Task: estimate the r2SCAN result for the neutral point defect v$_{\mathrm{Rh}}$ (site 1 of 2) in AuRh$_2$La$_5$ (space group #69) (cell size N$_{atoms}$ = 32).
Answer: density of states within about 0.4 eV of the Fermi level 1.104 states/eV per atom

Q: What does HSE06 give for a Ni_Pd center (site 1 of 4) in BiAl₂Pd₉ (space group P4/mmm) (1/36 substitution)?
A: The density of states within about 0.4 eV of the Fermi level is 0.415 states/eV per atom.

Task: estimate the r2SCAN result for the point defect Sb$_{\mathrm{As}}$ (site 3 of 3) in AuCu$_3$La$_2$As$_4$ (space group #21) (substituted fraction x = 1/12).
Answer: density of states within about 0.4 eV of the Fermi level 0.208 states/eV per atom

Task: estimate the TM result for the point defect Co$_{\mathrm{Pt}}$ in Pt$_3$Ru$_3$MoTa (space group #187) (substituted fraction x = 1/9).
Answer: density of states within about 0.4 eV of the Fermi level 0.651 states/eV per atom

Task: estimate the HSE06 result for the point defect Cd$_{\mathrm{In}}$ (site 3 of 5) in AlIn$_5$N$_5$As (space group #1) (substituted fraction x = 1/10).
Answer: density of states within about 0.4 eV of the Fermi level 0.031 states/eV per atom

Q: What does r2SCAN give for a neutral H interstitial in Y3Ir2In4 (space group P-6) (27-atom cell)?
A: The density of states within about 0.4 eV of the Fermi level is 0.514 states/eV per atom.

Q: What does r2SCAN give for the neutral point defect v$_{\mathrm{C}}$ (next to 2 Nb, 2 Ta and 2 Ti) in NbTaTi$_2$C$_4$ (space group #47) (cell size N$_{atoms}$ = 32)?
A: The density of states within about 0.4 eV of the Fermi level is 0.282 states/eV per atom.

Q: What does r2SCAN give for the point defect Li$_{\mathrm{Nb}}$ in Nb$_3$Te (space group #223) (substituted fraction x = 1/24)?
A: The density of states within about 0.4 eV of the Fermi level is 0.528 states/eV per atom.